DFT results

At the DFT-r2SCAN level, La2InGa2 (space group Pmmm) shows a ΔHf of -0.7 eV/atom. According to DFT-r2SCAN, TaRhP (space group Pnma, no. 62) has a ΔHf of -0.9 eV/atom. According to DFT-HSE06, lithium tetrathioantimonate (space group I-43m, no. 217) has a ΔHf of -0.8 eV/atom. At the r²SCAN+U level, Li2FeO3 (space group P2_1/c, no. 14) shows a ΔHf of -1.9 eV/atom. According to DFT-r2SCAN, Mg2MnReO6 (space group R3) has a ΔHf of -2.3 eV/atom. According to DFT (LDA), ThAl4C4 (space group I4/m) has a ΔHf of -0.3 eV/atom. According to r²SCAN+U, NaNiBO3 (space group P2_13, no. 198) has a ΔHf of -2.0 eV/atom. At the DFT-r2SCAN level, Mn2ThO6 (space group P-31m) shows a ΔHf of -2.8 eV/atom. According to r²SCAN+rVV10, UZrO4Cl2 (space group Amm2, no. 38) has a ΔHf of -2.9 eV/atom. According to DFT-r2SCAN, CsNp2O7 (space group P4/nmm) has a ΔHf of -2.7 eV/atom. According to DFT-r2SCAN, Na2AgBiO4 (space group P21/m) has a ΔHf of -1.2 eV/atom. At the DFT-r2SCAN level, ScTa4C3F (space group P-3m1) shows a ΔHf of -1.3 eV/atom.